r2SCAN+rVV10 predicts that La₅InTe₄ (I4/m) has a ΔHf of -1.61 eV atom⁻¹.